compound & symmetry & case & experiment & theory & remark & result \\
\hline
YP₅ & P2₁/m, no. 11 & - & - & HSE & - & calculated band-gap energy 0.69 eV \\
Zn₃Au & P6₃/mmc, no. 194 & - & - & HSE12s & - & electronic density of states near the Fermi level (within about 0.2 eV) 0.209 states/eV per atom \\
Sr2MgIn3 & Cm & - & - & HSE & - & formation energy -0.45 eV atom⁻¹ \\
TiTaCu & P4/nmm & - & - & r²SCAN & - & electronic density of states near the Fermi level (within about 0.2 eV) 0.897 states/eV per atom \\
Ag₄Sr₃BaSe₆ & Cm, no. 8 & - & - & GGA-PBEsol & - & max. Γ phonon freq. (computed cell) 181.6 cm^-1; energy of mixing ΔE_mix (reference states: Ba₂Ag₂Se₃ and Sr₂Ag₂Se₃, both in space group C2/m) -5.698 meV/atom \\
AlGa₂InO₆ & R-3, no. 148 & - & - & r²SCAN & - & atomic volume 10.5 Å^3/atom \\
Ca4Zr3PbO12 & Im-3m & - & - & HSE & - & formation energy -2.85 eV atom⁻¹ \\
Al₃Cu₄Ti & I4/mmm, no. 139 & - & - & r²SCAN & - & atomic volume 13.2 Å^3/atom \\
AlZnMg & P-62m, no. 189 & - & - & PET-OMAD-S (machine-learned potential) & without LO-TO splitting & top zone-centre optical mode 299 cm^-1 \\
SnSr₂S₃ & C2/c, no. 15 & - & - & PET-OMAD-S (machine-learned potential) & - & shear modulus (VRH average) 27.17 GPa; VRH-averaged elastic modulus E 68.81 GPa; Poisson's ratio (Hill) 0.266; polycrystalline longitudinal sound velocity 4.532 km/s; polycrystalline shear wave velocity 2.557 km/s; Debye temperature from elastic constants 285.9 K \\
Hg3PbS3Te & Pmn21 & - & - & r²SCAN & - & atomic volume 28.5 Å^3/atom \\
CsCl-type MgRh & - & - & - & PET-OMAD-S (machine-learned potential) & - & polycrystalline longitudinal sound velocity 5.330 km/s; polycrystalline shear wave velocity 2.945 km/s; Debye temperature from elastic constants 399.5 K \\
wurtzite GaN & - & +4.5% shear strain between [11-20] and [1-100] & unstrained GaN (P63mc): band gap 3.4 eV (bulk) & GGA-PBEsol & - & calculated Eg^dir 1.727 eV \\
AuV & P4/nmm, no. 129 & on the lattice of TiAu & - & TM & - & electronic density of states near the Fermi level (within about 0.2 eV) 0.755 states/eV per atom; spin polarization around the Fermi energy 20.37 %; largest local spin magnetic moment μ_spin 0.765 μ_B \\
SnPd₂La & R-3m, no. 166 & - & - & HSE & - & electronic density of states near the Fermi level (within about 0.2 eV) 0.520 states/eV per atom; average Fermi velocity 6.318 10⁵ m/s; shear modulus (VRH average) 31.90 GPa; VRH-averaged elastic modulus E 84.49 GPa; C11 153.2 GPa; C12 74.42 GPa \\
Sr2YAgTe4 & P2/m & - & - & HSE & - & calculated Eg^dir 1.614 eV; hole effective mass (harmonic mean over directions) 0.425 m_0 \\
Ti₃Sr₂BaO₉ & P4/mmm, no. 123 & - & - & HSE & - & formation energy -3.26 eV atom⁻¹ \\
AgGeSeS₂ & C2/m, no. 12 & +1.5% biaxial strain in the (001) plane & - & r2SCAN+D3(BJ) & - & unit-cell parameter a 13.31 Å; lattice constant b 3.594 Å; c-axis length 9.765 Å; density 4.611 g cm⁻³; mean nearest-neighbour distance 2.309 Å; shortest bond length from Ag to its first coordination sphere 2.494 Å \\
Al₃CuLa₃Ge₂ & P-62m, no. 189 & - & - & r²SCAN & - & electron-phonon resistivity at 300 K 118.8 uOhm cm \\
PdAuIn2 & P-3m1 & +3% biaxial strain in the (0001) plane & - & r²SCAN & - & electronic density of states near the Fermi level (within about 0.2 eV) 0.397 states/eV per atom; average Fermi velocity 9.779 10⁵ m/s; total energy per atom referenced to zero strain 16.07 meV/atom; average in-plane stress (tensile positive) 3.957 GPa \\
PbTiZrO₂ & Cmcm, no. 63 & - & - & r²SCAN & - & formation energy -2.15 eV atom⁻¹ \\
Au₄Nb & I4/m, no. 87 & - & - & HSEsol & - & atomic volume 16.8 Å^3/atom \\
Ga₂CuAgO₄ & P-6m2, no. 187 & -3.6% biaxial strain in the (0001) plane & - & PET-OMat-S (machine-learned potential) & - & total energy per atom referenced to zero strain 27.99 meV/atom; average in-plane stress (tensile positive) -11.23 GPa \\
Ti4AuSnC2 & P-6m2 & - & - & PET-OMAD-S (machine-learned potential) & - & formation energy -0.78 eV atom⁻¹ \\